- wurtzite zinc oxide (P6_3mc), -0.5% strain applied along the [1-100] axis: HSE06 calculated lowest direct band-gap energy E_dir 2.351 eV; vs experimental value: unstrained ZnO (P63mc): band gap 3.2 eV (bulk)
- CaAuCuGe2 (I-4m2): BLYP DOS within ~0.2 eV of EF 0.334 states/eV per atom
- Cu2GaBTe2Se2 (C2): PBEsol bulk modulus B0 72 GPa
- HfNiP (P-6m2), +1.2% biaxial strain in the (0001) plane: PBEsol+DMFT long-time d-shell moment in the paramagnet (maximum over sites) 0.042 Bohr magnetons, maximum short-time (τ = 0) d-shell moment 0.987 Bohr magnetons, effective mass enhancement 1.076
- V4N3 (I4/mmm): PET-OMat-S (machine-learned potential) volume per atom 9.6 Å3/atom
- BVO (BiVO4) (I4_1/a), at the lattice parameters of InVO4: PBEsol calculated lowest direct band-gap energy E_dir 1.617 eV
- Mg3Hg2Te5 (R3m): HSEsol volume per atom 33.4 Å3/atom
- Cd8S6SeTe (R3m), -1% strain applied along the [0001] axis: r2SCAN energy difference ΔE with respect to the unstrained lattice 0.549 meV atom⁻¹, σ (uniaxial, tension positive) -0.646 GPa
- Ga5P2As2Sb (R3m), at 6 GPa: r2SCAN lowest Γ-point phonon frequency excluding acoustic modes (imaginary reported as negative) 38.51 cm^-1
- Mn6Al2GaSi3 (Immm): MACE-MPA-0 (machine-learned potential) θD^el 458.4 K
- InAl3SbAs3 (P3m1): PET-OMat-S (machine-learned potential) volume per atom 26.6 Å3/atom
- MgTi2Pd3 (P4/mmm): EAM (force field) (remark: doubtful: it relaxed to a cell whose proportions differ from the given one's by over 8%) elastic constant C44 48.83 GPa, νH 0.371, longitudinal acoustic velocity (polycrystalline average) 4.588 km s⁻¹, vt (polycrystal) 2.079 km s⁻¹, θD^el 270.6 K
- LaRu2Sb2 (I4/mmm): PET-OMat-S (machine-learned potential) bulk modulus B0 100 GPa
- MgSc3Mn2 (P4/mmm): WC net magnetization 0.51 Bohr magnetons per atom
- SrBaTi2N4 (P4mm): r2SCAN heat of formation -1.59 eV/atom
- FeB2O4 (C2/c): PBEsol+SOC (remark: not the ground state) net magnetization 0.57 Bohr magnetons per atom
- MnGa2 (P4/mmm): r2SCAN lowest Γ-point phonon frequency excluding acoustic modes (imaginary reported as negative) 121.6 cm^-1
- Hf3TiCN3 (P4mm): PET-OMAD-S (machine-learned potential) shear modulus (VRH average) 164.7 GPa, VRH Young's modulus 404.7 GPa, elastic constant C11 465.3 GPa, elastic constant C12 189.2 GPa, elastic constant C13 98.50 GPa, elastic constant C33 533.0 GPa
- Mg2Cd3Se3Te2 (R3m), -3.6% uniaxial strain along [0001], other dimensions held: B1WC calculated lowest direct band-gap energy E_dir 1.316 eV
- CdZn3Se2Te2 (Pm): SOGGA volume per atom 26.3 Å3/atom
- PbGe8Si3 (P3m1), at 4 GPa: r2SCAN volume per atom 22.2 Å3/atom
- CdSc2SeTe3 (P1): vdW-DF2 bulk modulus B0 19 GPa
- AgPbTeF (P4/nmm), at 6 GPa: LDA volume per atom 19.3 Å3/atom
- Ta3C2 (R-3c): HSE06 (remark: without LO-TO splitting) highest-frequency Γ mode without LO–TO splitting 717 cm^-1